Calculated properties

Q: What does HSE give for CdNaI$_{3}$ [R-3]?
A: The calculated min. direct gap is 3.410 eV.